Formula, Symmetry, Theory, Result
monoclinic Rb2CaCd2Te4, C2/m, r2SCAN+rVV10 shifted to the HSE06 gap, calculated onset above band gap 0.17 eV; onset of direct absorption at 10 per μm 3.43 eV; direct absorption at 589 nm 0.00 per μm; efficiency of an ideal solar cell 0.5 μm thick by direct absorption 15.3 %
triclinic C12H12N2O2S, P-1, r2SCAN+SOC, valence spin splitting 0.00 meV; valence spin splitting coefficient α 0.00 eV Å; conduction spin splitting 0.00 meV; conduction spin splitting coefficient α 0.00 eV Å
orthorhombic Na2ThBr6, Pnnm, r2SCAN+SOC, valence spin splitting 0.00 meV; valence spin splitting coefficient α 0.00 eV Å; conduction spin splitting 0.00 meV; conduction spin splitting coefficient α 0.00 eV Å
monoclinic InAl2SnSe6, C2/c, r2SCAN+rVV10, plasma frequency 1.26 eV; rms Fermi velocity 2.69 ×10⁵ m/s; resistivity times mean free path 87.6 ×10⁻¹⁶ Ω m²; lowest plasma frequency 0.75 eV; highest plasma frequency 1.83 eV; resistivity times mean free path along best axis 43.4 ×10⁻¹⁶ Ω m²
tetragonal Cs2KMg2I7, I4/mmm, r2SCAN+rVV10, quadrupole coupling size (K) 0.159 MHz; highest NQR line (K) 0.079 MHz; field gradient Vzz (Mg) -0.32 ×10²¹ V/m²; field gradient's asymmetry (Mg) 0.00; quadrupole coupling size (Mg) 1.56 MHz; highest NQR line (Mg) 0.467 MHz
tetragonal RuCuGa2, P4/mmm, r2SCAN meta-GGA, states at the Fermi level per eV per atom of its element (Ru 4d) 0.37; states at the Fermi level per eV per atom of its element (Cu 3d) 0.14; states at the Fermi level per eV per atom of its element (Ga 4s) 0.078; states at the Fermi level per eV per atom of its element (Ga 4p) 0.19
tetragonal La4CoAg3, P4/mmm, r2SCAN meta-GGA, states at the Fermi level per eV per atom of its element (La 5d) 1.09; states at the Fermi level per eV per atom of its element (La 4f) 0.12; states at the Fermi level per eV per atom of its element (Co 3d) 0.37; states at the Fermi level per eV per atom of its element (Ag 4d) 0.079
trigonal TlSb(AsO4)2, P-3, r2SCAN shifted to the HSE06 gap, refractive index at 589 nm (across c) 1.83; refractive index at 589 nm (along c) 1.89
cubic Rb4U3SnO12, Im-3m, r2SCAN meta-GGA, mean Bader charge (Rb) 0.86 e; mean Bader charge (U) 2.96 e; mean Bader charge (Sn) 1.57 e; mean Bader charge (O) -1.16 e
tetragonal MnPt6In, P4/mmm, r2SCAN meta-GGA, shear modulus 71.0 GPa; Young's modulus 192 GPa; Poisson ratio 0.36; density 17.9 g/cm³; hydrostatic bulk modulus 222 GPa; universal anisotropy index 0.35
monoclinic KCdVCl6, Cc, r2SCAN+U+rVV10, volume 27.1 Å³/atom
tetragonal TiRu3Al2, P4/mmm, r2SCAN meta-GGA, mean interband ε2 from 800 to 2500 nm 12
MgTiNi2Bi2, I-42d, r2SCAN meta-GGA, elastic constant (C11) 177 GPa; elastic constant (C12) 62.3 GPa; elastic constant (C13) 59.6 GPa; elastic constant (C33) 180 GPa; elastic constant (C44) 55.5 GPa; elastic constant (C66) 52.5 GPa
tetragonal BaZn2GeSi, I4mm, r2SCAN meta-GGA, elastic constant (C11) 116 GPa; elastic constant (C12) 34.1 GPa; elastic constant (C13) 41.7 GPa; elastic constant (C33) 107 GPa; elastic constant (C44) 55.2 GPa; elastic constant (C66) 47.1 GPa
monoclinic SrCaCuO3, C2/m, HSE06 hybrid DFT, sizes of the largest moments within atomic spheres (Cu) 0.64 μB
tetragonal Y2ScAgC, P4/mmm, r2SCAN meta-GGA, magnetic moment 0.14 μB/atom